| Formula | Symmetry | Case | Theory | Remark | Result | experiment |
|---|---|---|---|---|---|---|
| purple plague (Al2Au) | Fm-3m | - | GGA-PBEsol | - | density of states N(E) averaged over approximately EF ± 0.2 eV 0.302 states/eV per atom; mean Fermi velocity ⟨vF⟩ 11.04 10⁵ m/s | - |
| ordered TiS1.5Se0.5 | P3m1 | - | GFN1-xTB (tight binding) | doubtful: it relaxed to a cell whose proportions differ from the given one's by over 8% | density of states N(E) averaged over approximately EF ± 0.2 eV 0.486 states/eV per atom | - |
| CaSnBi2 | P4/mmm | - | LDA | - | density of states N(E) averaged over approximately EF ± 0.2 eV 0.560 states/eV per atom | - |
| RuCoNi | P3m1 | biaxially strained by +2% in the (0001) plane | GGA-PBEsol | doubtful | density of states N(E) averaged over approximately EF ± 0.2 eV 1.478 states/eV per atom; highest spin moment of any atom 1.390 μB; strain energy per atom 15.22 meV/atom | - |
| Ag | - | - | LDA | - | density of states N(E) averaged over approximately EF ± 0.2 eV 0.256 states/eV per atom; mean Fermi velocity ⟨vF⟩ 14.38 10⁵ m/s | - |
| MoSnS2Te2 | - | 2D form | r2SCAN+rVV10 | - | density of states N(E) averaged over approximately EF ± 0.2 eV 0.393 states/eV per atom | - |
| Si4GeC3 | P-43m | -3% biaxial strain in the (110) plane | LDA | - | density of states N(E) averaged over approximately EF ± 0.2 eV 0.115 states/eV per atom | - |
| ordered Zr0.5Ti0.5TaSi2 | Pmm2 | - | revPBE | - | density of states N(E) averaged over approximately EF ± 0.2 eV 0.530 states/eV per atom | - |
| PtAl7 | Cmmm | - | rSCAN | doubtful: the k-mesh, or the interpolation on it, may be too coarse | density of states N(E) averaged over approximately EF ± 0.2 eV 0.331 states/eV per atom | - |
| ordered In0.8Ga0.2As0.2Sb0.8 | R-3m | - | r²SCAN | - | density of states N(E) averaged over approximately EF ± 0.2 eV 0.584 states/eV per atom | - |
| ThV2H2 | P6/mmm | on the lattice of ThCu2H2 | r²SCAN | - | density of states N(E) averaged over approximately EF ± 0.2 eV 0.915 states/eV per atom | - |
| ordered Zr0.5Ti0.5N | R-3m | biaxially strained by +2% in the (0001) plane | LAK | - | density of states N(E) averaged over approximately EF ± 0.2 eV 0.377 states/eV per atom | - |
| ordered Hf0.5Zr0.5CuSi2 | P4mm | (001) in-plane biaxial strain of +2%, no out-of-plane cell relaxation | GGA-PBEsol | - | density of states N(E) averaged over approximately EF ± 0.2 eV 0.406 states/eV per atom | - |
| AuLi3 | P4/mmm | - | GGA-PBEsol | doubtful | density of states N(E) averaged over approximately EF ± 0.2 eV 0.338 states/eV per atom; mean Fermi velocity ⟨vF⟩ 8.287 10⁵ m/s | - |
| hexagonal FeTe | - | - | LDA | - | density of states N(E) averaged over approximately EF ± 0.2 eV 0.995 states/eV per atom; mean Fermi velocity ⟨vF⟩ 2.771 10⁵ m/s; spin polarization around the Fermi energy -38.23 %; highest spin moment of any atom 2.034 μB | FeTe (P4/nmm): ordered moment 2 μB (for Fe, approximate, slightly off-stoichiometric) |
| CoPt | Pm-3m | - | LAK | - | density of states N(E) averaged over approximately EF ± 0.2 eV 0.743 states/eV per atom; mean Fermi velocity ⟨vF⟩ 4.535 10⁵ m/s; spin polarization around the Fermi energy -68.23 %; highest spin moment of any atom 2.310 μB | CoPt (CuAuI type, P4/mmm): ordered moment 1.6 μB (for Co, atomically ordered) |